Relaxed structures from a DFT study of the aqueous cleavage of the Ge-Si bond of GeH(SiH3)2-SiH3 (a cluster model of SiGe) by NH2O⁻; 3 further explicit waters

They can include metastable forms and fragments. Learned potentials proposed many of the starting structures.

The products' complex (1 Ge, 18 H, 1 N, 4 O and 3 Si atoms, charge -1, singlet), relaxed in B3LYP-D4 in a continuum of water:
27
pbc="F F F"
Si 2.347 1.254 0.948
Ge 1.704 -0.657 -0.347
Si 0.732 -2.598 0.666
Si -1.634 0.782 1.866
O -0.238 0.058 -0.662
N -0.337 1.211 -1.479
O -2.178 -1.41 -1.726
O -2.973 1.402 -2.181
O 3.549 -1.451 -0.204
H 1.338 2.347 0.997
H 2.615 0.827 2.349
H 3.613 1.84 0.423
H 1.907 -0.565 -1.881
H 1.407 -2.852 1.97
H 0.978 -3.793 -0.19
H -0.729 -2.519 0.921
H -0.344 0.169 2.252
H -1.444 2.014 1.07
H -2.321 1.182 3.13
H 0.301 1.095 -2.278
H 0.028 2.01 -0.945
H -2.514 -0.186 1.178
H -1.409 -0.941 -1.287
H -3.443 1.682 -1.381
H -1.997 1.398 -1.919
H 3.777 -1.641 0.718
H -2.731 -0.66 -2.009

An intermediate (1 Ge, 18 H, 1 N, 4 O and 3 Si atoms, charge -1, singlet), relaxed in B3LYP-D4 in a continuum of water:
27
pbc="F F F"
Si -2.374 0.227 -1.81
Ge -1.268 -1.316 -0.341
Si -1.005 -0.904 2.008
Si -1.149 2.845 0.673
O 0.498 -1.372 -0.955
N 0.535 -1.763 -2.341
O 2.464 -2.159 0.845
O 3.108 0.51 1.528
O 1.521 1.201 -0.571
H -1.363 1.024 -2.544
H -3.177 -0.547 -2.796
H -3.293 1.118 -1.063
H -1.776 -2.76 -0.581
H -0.608 -2.18 2.661
H -2.31 -0.476 2.567
H 0.027 0.122 2.272
H -2.052 3.852 -0.044
H -2.26 2.137 1.444
H -0.727 3.777 1.814
H 1.135 -1.065 -2.793
H 1.067 -2.639 -2.354
H 1.781 -1.959 0.167
H 2.758 -1.27 1.14
H 2.556 0.848 0.773
H 4.017 0.762 1.308
H 0.708 1.694 -0.25
H 1.186 0.295 -0.756
